DFT results

tetragonal Ca6Fe5Ge5O24 (space group I41/a)
functional: r2SCAN+U
bulk modulus B: 138 GPa

Ni2PtAl3 (space group Cmmm)
functional: r²SCAN
V/N: 14.9 Å³/atom

BiTeI (space group P3m1)
functional: HSE06
calculated Eg (direct): 1.76 eV
experimental value: BiTeI (P-3m1): band gap 0.38 eV

Sr4CuFe3O12 (space group Im-3m)
functional: r²SCAN
bulk modulus B: 162 GPa

L10 PdAu
functional: r²SCAN
net spin moment: 0.00 μB/atom

Li3CuGa2Al2Ge8N16 (space group P1)
functional: r²SCAN
G-modulus: 104 GPa
E: 258 GPa

rhombohedral Ag3SiO4 (space group R3c)
functional: r²SCAN
calculated E_gap: 0.00 eV

rhombohedral ordered Ga0.5Al0.5O (space group R-3m), neutral missing O atom (v_O)
functional: r²SCAN
net magnetic moment of the vacancy supercell relative to the pristine supercell: 0.00 Bohr magnetons

tetragonal Ra4Nb6O13 (space group I4/mmm)
functional: PBEsol
calculated density: 8.36 g/cc
formation energy with respect to competing phases: 26 meV per atom
N(EF): 0.18 per eV per atom

trigonal IrSiTe3 (space group P-31m)
functional: r2SCAN+rVV10
calculated density: 7.26 g/cc
formation energy with respect to competing phases: 112 meV per atom
cohesive energy (E_coh): 4.20 eV atom⁻¹

monoclinic ordered Cs0.25Rb0.75CdCl3 (space group Pm)
functional: HSE06
calculated Eg (direct): 5.23 eV
calculated Eg^SOC: 5.13 eV

triclinic Cu6Mg3Zn4Al4Se16 (space group P1), (11-2) slab
functional: r²SCAN
E_surf: 0.47 J m-2

orthorhombic LaY2Si2Te (space group Pmmn)
functional: r²SCAN
V/N: 25.9 Å³/atom

CaF2-type nickel disilicide
functional: PBEsol
net spin moment: 0.00 μB/atom

hexagonal CaZnOS (calcium zinc oxysulfide) (space group P63mc), (20-21) slab
functional: r²SCAN
remark: may be polar
E_surf: 0.83 J m-2

tetragonal MnNi (space group I41/amd)
functional: r²SCAN
calculated density: 7.94 g/cc
formation energy with respect to competing phases: 81 meV per atom
cohesive energy (E_coh): 4.15 eV atom⁻¹
N(EF): 0.46 per eV per atom